1. a-InGaZnO4 (low density, 5.24 g/cc), O atom (bonded to 1 In, 1 Ga and 1 Zn; 2.89 Å from the defect) at interstitial H (charge -1; as H on metal; nearest metals Zn at 1.6 Å, Zn at 1.7 Å, Ga at 3.0 Å, In at 3.1 Å and Zn at 3.1 Å): r2SCAN (remark: such values missed their lab check; a learned potential made the glass; usually not the lowest form at this charge; includes a lasting rearrangement of the glass) quadrupole coupling C_Q of ¹⁷O 4.99 MHz, field-gradient asymmetry η 0.60